DD-PBE0 on HSE06 geometries gives the (O_C–S_C) defect complex in cubic diamond (C) (charge +1, spin 1/2, about Cs symmetry, nucleus: C with 4 C at 1.53 to 1.55 Å, 2.33 Å from the atom with the most spin, mean of 2 alike) a ¹³C isotropic hyperfine parameter a_iso of 43.2 MHz, a dipolar part of the ¹³C hyperfine interaction, (A∥ − A_iso)/2 of 4.69 MHz and a site spin magnetisation (Voronoi-cell integration) of 0.040 electrons. PBEsol on HSE06 geometries gives the (Al_Si–C_Si) defect complex in 3C-SiC (3C polytype, charge 0, spin 1/2, about Cs symmetry, nucleus: C with 3 Si at 1.85 to 1.87 Å and 1 Al at 1.95 Å, 3.27 Å from the atom with the most spin, mean of 2 alike) a ¹³C isotropic hyperfine parameter a_iso of 4.52 MHz, a dipolar part of the ¹³C hyperfine interaction, (A∥ − A_iso)/2 of 5.31 MHz and a site spin magnetisation (Voronoi-cell integration) of 0.050 electrons.